| crystal | system | theory | remark | highest occupied level of the slab's upper half (relative to vacuum) [eV] | lowest unoccupied level of the slab's upper half (relative to vacuum) [eV] |
|---|---|---|---|---|---|
| HCl/hydroxylated m-ZrO2(001), θ(HCl) = 3.7 nm⁻², bridging OH before adsorption 7.5 nm⁻² | surface area of 1.07 nm² per cell | HSE06//r2SCAN+rVV10 | - | -8.60 | -3.66 |
| I-exchanged Si(110):H (one H per top Si atom) with 0.8 H per nm² converted to I | surface area of 1.25 nm² per cell | r2SCAN+rVV10 | this method missed its lab check on level shifts | -4.99 | -3.76 |